First-principles data

monoclinic As1 Mo1 P1 in C2/m, no. 12 by PBEsol → wavenumber of the lowest-lying optical phonon at the Brillouin zone centre (negative if imaginary) 150.0 cm⁻¹
rhombohedral Cd3 Mg1 S1 Te3 in R3m, no. 160, neutral Cd vacancy defect (VCd) (next to 1 S and 3 Te), 32-atom cell by LDA → calculated max. energy gap near E$_{F}$ 0.411 eV, calculated gap between the highest occupied and lowest unoccupied levels 0.000 eV
trigonal N2 O1 Ti6(10$\bar{1}$0) surface in P$\bar{3}$1m, no. 162, 17.8 Å film by vdW-DF3-opt2 → electronic density of states near the Fermi level (within about 0.2 eV) 0.830 states/eV per atom
V2GaC in P63/mmc, Sb substituting for Ga, 1 in 8 by HSEsol → electronic density of states near the Fermi level (within about 0.4 eV) 0.418 states/eV per atom
tetragonal intermetallic TiMoAl$_{6}$ in P4/mmm, no. 123, neutral N in an interstitial position (N$_{\mathrm{i}}$), 32-atom cell, from the pure elements by r²SCAN+SOC → formation energy E$_{f}$ -0.21 eV
monoclinic C1 La6 O5 in C2/m, no. 12, neutral O vacancy defect (VO) (site 1 of 3), 36-atom cell by HSE06 → electronic density of states near the Fermi level (within about 0.4 eV) 0.316 states/eV per atom
monoclinic Ge4 Si5 Sn3 in Cm, no. 8, In replacing Sn (InSn) (next to 2 Ge, 1 Si and 1 Sn), 1 in 6 by r2SCAN → electronic density of states near the Fermi level (within about 0.4 eV) 0.101 states/eV per atom
hexagonal francium tin arsenide FrSnAs in P6$_{3}$mc, no. 186 by BEEF-vdW → hole eff. mass (directional harmonic avg.) 0.232 m_e